Calculated properties

When As1 Cs1 Li4 Na1 P1 (Pmm2) is calculated with r²SCAN+rVV10 (remark: doubtful), the hole mass (harmonic mean over directions) is 0.490 m_e.

We ran r2SCAN on yttrium oxytelluride (P-3m1) and found that its hole mass (harmonic mean over directions) is 0.390 m_e.

When indium arsenate (Cmcm) is calculated with r2SCAN, the hole mass (harmonic mean over directions) is 1.690 m_e.

We ran revTPSS on Zr3PbO8 (C222) (remark: doubtful) and found that its hole mass (harmonic mean over directions) is 3.078 m_e.

When Cu1 S1 Sc1 Se1 (C2/m) is calculated with N12, the hole mass (harmonic mean over directions) is 0.344 m_e.

When sodium hexachloroplumbate (P-3m1) is calculated with PBEsol (remark: doubtful: two programs disagree under PBEsol), the hole mass (harmonic mean over directions) is 2.064 m_e.

We ran PBEsol on ordered Ba0.375Sr0.625Si2 (Pm) and found that its hole mass (harmonic mean over directions) is 0.435 m_e, its shear modulus (Hill average) is 19.29 GPa, its Young's modulus (Hill average) is 48.80 GPa, its highest zone-centre vibration of the computed cell is 487.6 cm⁻¹, its energy of mixing from BaSi2 and SrSi2 in the Pnma structure is 26.66 meV/atom and its Poisson's ratio (Hill average) is 0.265.

When F1 I3 (Cmc2_1) is calculated with r²SCAN+D3(BJ), the hole mass (harmonic mean over directions) is 1.712 m_e.

We ran PBEsol on Cd1 Se2 Te2 Zn3 (Cm) and found that its hole mass (harmonic mean over directions) is 0.219 m_e, its shear modulus (Hill average) is 21.69 GPa, its Young's modulus (Hill average) is 57.28 GPa, its Poisson's ratio (Hill average) is 0.321 and its longitudinal speed of sound in a polycrystal is 3.813 km/s.

When As1 In6 P5 (C222) is calculated with r2SCAN, the hole mass (harmonic mean over directions) is 0.144 m_e.

When Br1 H1 Na2 O1 (P2_1/m) is calculated with r2SCAN (remark: doubtful), the hole mass (harmonic mean over directions) is 0.984 m_e.

We ran BLYP on Al1 O2 S1 Y1 (P4mm) (remark: doubtful) and found that its hole mass (harmonic mean over directions) is 0.854 m_e.

When ZrTi2S3H3Br3 (Cm) is calculated with mTASK, the hole mass (harmonic mean over directions) is 1.006 m_e.

We ran LDA on S1 Sr3 Te2 (I4/mmm) and found that its hole mass (harmonic mean over directions) is 0.314 m_e.

When Cs1 Na1 S2 Zn1 (C2/c) is calculated with BLYP+D3(BJ), the hole mass (harmonic mean over directions) is 0.856 m_e.

When Br1 C1 Cl1 N2 Sr2 (Cm) is calculated with LDA (remark: doubtful), the hole mass (harmonic mean over directions) is 1.541 m_e.